First-principles data

PET-MAD-S 1.6 (machine-learned potential) run on ordered Au3Sn0.5Ge0.5 [Pmm2], ε_biax = -1.6% in the (001) plane (remark: doubtful: it relaxed to a cell whose proportions differ from the given one's by over 8%) finished: volume = 18.4 Å³ per atom